Simulation summary

ZrO2 (space group Pca21), (100) surface, 7.9 Å film by LDA (remark: doubtful: it includes the strain energy of another functional's geometry) => surface energy γ 1.64 J/m2 [experiment: ZrO2 (monoclinic, P21/c): mean surface energy = 2.9 J/m² (surface enthalpy, hydrated surface, averaged over facets, calorimetry on nanoparticles)]
TiHfN(100) slab (space group Pmn2₁, No. 31), thickness t = 7.9 Å by PBE => surface energy γ 2.39 J/m2